Simulation summary

AcOsH5 in Cmcm was studied in DFT (r2SCAN), where its distance between the nearest osmium and hydrogen atoms equals 1.70 Å and its distance between the nearest actinium and hydrogen atoms equals 2.51 Å.
Within DFT (r2SCAN), PrCo2Ge2 in I4/mmm is found to have a distance between the nearest cobalt and germanium atoms of 2.35 Å and a distance between the nearest praseodymium and germanium atoms of 3.21 Å.
Ga$_{6}$Ba$_{5}$H$_{2}$ in P$\bar{3}$c1 was studied in DFT (r2SCAN), where its distance between the nearest barium and hydrogen atoms equals 2.61 Å and its minimum Ga–Ga interatomic distance equals 2.68 Å.
CoNiP in P4/nmm was studied in DFT (r2SCAN), where its distance between the nearest cobalt and phosphorus atoms equals 2.09 Å and its distance between the nearest nickel and phosphorus atoms equals 2.24 Å.
Within DFT (r2SCAN), Pd3Au4Zn2 in Immm is found to have a distance between the nearest gold and zinc atoms of 2.52 Å, a distance between the nearest palladium and zinc atoms of 2.63 Å and a minimum Pd–Pd interatomic distance of 2.83 Å.
Within DFT (r2SCAN), Ni$_{4}$Mn$_{3}$Ge$_{4}$ in Immm is found to have a distance between the nearest nickel and germanium atoms of 2.29 Å and a distance between the nearest manganese and germanium atoms of 2.67 Å.
RbI2Br in Pnma was studied in r²SCAN+rVV10, where its minimum I–I interatomic distance equals 2.83 Å, its distance between the nearest iodine and bromine atoms equals 2.88 Å and its distance between the nearest rubidium and bromine atoms equals 3.48 Å.
Within r²SCAN+rVV10, Rb2TlPuSe4 in P2/m is found to have a distance between the nearest plutonium and selenium atoms of 2.88 Å, a distance between the nearest thallium and selenium atoms of 2.94 Å and a distance between the nearest rubidium and selenium atoms of 3.36 Å.
LiSrYSe3 in C2/m was studied in r²SCAN+rVV10, where its distance between the nearest lithium and selenium atoms equals 2.59 Å, its distance between the nearest yttrium and selenium atoms equals 2.83 Å and its distance between the nearest strontium and selenium atoms equals 3.08 Å.
Within r²SCAN+rVV10, C$_{16}$H$_{18}$Br$_{2}$N$_{2}$NiO$_{2}$S$_{4}$ in P$\bar{1}$ is found to have a distance between the nearest hydrogen and carbon atoms of 1.08 Å, a distance between the nearest carbon and oxygen atoms of 1.33 Å, a distance between the nearest nitrogen and carbon atoms of 1.34 Å, a minimum C–C interatomic distance of 1.39 Å, a distance between the nearest carbon and sulfur atoms of 1.69 Å and a distance between the nearest carbon and bromine atoms of 1.89 Å.
Within DFT (r2SCAN), La2Y2In in R-3m is found to have a distance between the nearest yttrium and indium atoms of 3.23 Å and a distance between the nearest lanthanum and indium atoms of 3.46 Å.
Within DFT (r2SCAN), Zn$_{4}$HfSc in F$\bar{4}$3m is found to have a minimum Zn–Zn interatomic distance of 2.58 Å, a distance between the nearest hafnium and zinc atoms of 3.03 Å and a distance between the nearest scandium and zinc atoms of 3.03 Å.
Hf$_{4}$Sb$_{2}$AsP in P$\bar{3}$m1 was studied in DFT (r2SCAN), where its distance between the nearest hafnium and phosphorus atoms equals 2.58 Å, its distance between the nearest hafnium and arsenic atoms equals 2.65 Å and its distance between the nearest hafnium and antimony atoms equals 2.91 Å.
Within DFT (r2SCAN), In$_{2}$CuS$_{4}$ in Fd$\bar{3}$m is found to have a distance between the nearest copper and sulfur atoms of 2.30 Å and a distance between the nearest indium and sulfur atoms of 2.62 Å.
Within DFT (r2SCAN), PaO$_{5}$P in C2/c is found to have a distance between the nearest phosphorus and oxygen atoms of 1.53 Å and a distance between the nearest protactinium and oxygen atoms of 2.09 Å.
Ag7ZnGa2Sn2 in Cmmm was studied in DFT (r2SCAN), where its minimum Ag–Ag interatomic distance equals 2.80 Å, its distance between the nearest silver and gallium atoms equals 2.80 Å, its distance between the nearest silver and tin atoms equals 2.85 Å and its distance between the nearest silver and zinc atoms equals 2.86 Å.